Calculated properties

| Crystal | System | Functional | Remark | ¹¹⁵In quadrupole coupling C_Q (eQV_zz/h) [MHz] | Asymmetry parameter of the nuclear quadrupole interaction |
|---|---|---|---|---|---|
| amorphous In-Zn-O with In:Zn = 5:1 | In atom (bonded to 6 O at 2.07 to 2.51 Å), pristine structure from quench run 6 | r²SCAN | such values missed their lab check, which had only other elements; a learned potential made the glass | -233 | 0.67 |